{"compound": "Ba₂SnTe₃", "space_group": "C2/c", "system": "at 1.5 GPa", "method": "GGA-PBEsol", "remark": "doubtful", "hole effective mass (harmonic mean over directions) [m0]": 0.898}